Crystal & Symmetry & Method & Result \\
\hline
Sr8Bi2Sb3 & Cmmm & r²SCAN+rVV10 & volume 39.5 Å3/atom \\
triclinic AlGaZnTeSe$_{3}$ & P1 & r²SCAN+rVV10 & effective mass m$_{n}$* for electrons 7° away from [11$\bar{1}$] 0.22 m0; effective mass m$_{n}$* for electrons 8° away from [1$\bar{1}$0] 0.28 m0; effective mass m$_{n}$* for electrons 11° away from [111] 0.34 m0 \\